First-principles data

The Ga_{Be} defect in CsCl-type BeCo (site fraction 1/16) was studied in SevenNet-l3i5 (machine-learned potential), where its substitution energy equals 0.58 eV.
Within r2SCAN+D3(BJ), the I_{Se} defect (site 4 of 4) in Hf2ZrSe4Te2 (P3m1, no. 156) (site fraction 1/16) is found to have a substitution energy of 0.70 eV.
Within RPBE, the P_{Se} defect in Mg3S2Se (P-3m1, no. 164) (site fraction 1/4) (remark: doubtful: it includes the strain energy of another functional's geometry) is found to have a substitution energy of 2.10 eV.
The Li_{Zn} defect (site 2 of 5) in HgZn5SeTe5 (P3m1, no. 156) (site fraction 1/15) was studied in SevenNet-l3i5 (machine-learned potential), where its substitution energy equals -0.93 eV.
The B_{Ge} defect in Ge3C5 (P-43m, no. 215) (site fraction 1/24) was studied in LDA (remark: doubtful: it includes the strain energy of another functional's geometry), where its substitution energy equals -0.04 eV.
The Sc_{Zr} defect in cubic Laves phase ZrMo2 (site fraction 1/8) was studied in r²SCAN, where its substitution energy equals 0.41 eV.
The Bi_{Zn} defect (site 3 of 3) in ordered Mg0.4Zn0.6Te (Cm, no. 8) (site fraction 1/9) was studied in GGA-PBEsol (remark: doubtful), where its substitution energy equals 1.98 eV.
The Hf_{Zr} defect in ZrSiC2 (R3m, no. 160) (site fraction 1/7) was studied in GGA-PBE (remark: doubtful: it includes the strain energy of another functional's geometry), where its substitution energy equals -0.19 eV.
Within GGA-PBEsol, the Se_{Bi} defect (next to 2 La, 7 Li and 1 Y) in Li6LaYBi4 (P2/m, no. 10) (site fraction 1/8) (remark: doubtful: it includes the strain energy of another functional's geometry) is found to have a substitution energy of -1.19 eV.
Within MACE-MPA-0 (machine-learned potential), the As_{Te} defect in K3SbTe4 (I-43m, no. 217) (site fraction 1/16) is found to have a substitution energy of 1.32 eV.
Within GGA-PBE, S substituting for N (next to 6 Ti) in Ti3HfCN3 (P4/mmm) (1 in 12) is found to have a substitution energy of 1.28 eV.
Within optB88-vdW, the Ag_{Mg} defect in MgSc4CdAl2 (R-3m, no. 166) (site fraction 1/4) (remark: doubtful: it includes the strain energy of another functional's geometry) is found to have a substitution energy of -0.29 eV.
Within r2SCAN+D3(BJ), the P_{Te} defect in tellurium-I (site fraction 1/27) (remark: doubtful: it includes the strain energy of another functional's geometry) is found to have a substitution energy of 0.76 eV.
Within SCAN, the Sn_{Al} defect in fluorite-type Al2Cu (site fraction 1/16) (remark: doubtful: it includes the strain energy of another functional's geometry) is found to have a substitution energy of 0.59 eV.
The Mg_{Cu} defect in copper silver sulfide (Pnma, no. 62) (site fraction 1/8) was studied in PBEsol+D3 (remark: doubtful: it includes the strain energy of another functional's geometry), where its substitution energy equals -0.32 eV.
Within r²SCAN, Ti substituting for Hf in BaHfAl4 (F-43m) (1 in 4) (remark: doubtful: it includes the strain energy of another functional's geometry) is found to have a substitution energy of 0.38 eV.
The Ag_{Zn} defect in ordered Mg0.5Zn0.5O (Pmn2_1, no. 31) (+1% biaxial strain in the (001) plane ({100} in the parent tetragonal cell), 1/8 doping) was studied in GGA-PBEsol, where its substitution energy equals 3.91 eV.
The Nb_{Mo} defect in WMoS2Se2 (P-6m2, no. 187) (site fraction 1/4) was studied in MACE-MPA-0+D3(BJ) (machine-learned potential), where its substitution energy equals -0.39 eV.
Within GGA-PBE, the Sn_{Ti} defect (next to 2 C and 4 N) in Ti5CN4 (I4/m, no. 87) (site fraction 1/15) is found to have a substitution energy of 6.55 eV.
Within GGA-PBEsol, the Mo_{Nb} defect in niobium(IV) carbide (I4/mmm, no. 139) (doped at 1 in 16, biaxially strained by -0.8% in the (001) plane) is found to have a substitution energy of 1.31 eV.
Within GGA-PBEsol, the Zr_{Bi} defect (site 2 of 2) in a sheet of Bi2InSbS2Te4 (site fraction 1/4) (remark: doubtful) is found to have a substitution energy of -2.03 eV.
Ti substituting for Nb in HfTaNbC3 (I4mm) (1 in 5) was studied in r²SCAN, where its substitution energy equals -0.82 eV.
Ge substituting for Sb in Cu2Sb (P4/nmm) (1 in 8) was studied in r²SCAN, where its substitution energy equals 0.30 eV.
Within optB88-vdW, Al substituting for Mg (site 3 of 3) in Mg5ZnO6 (C2/m) (1 in 10) (remark: doubtful: it includes the strain energy of another functional's geometry) is found to have a substitution energy of 1.98 eV.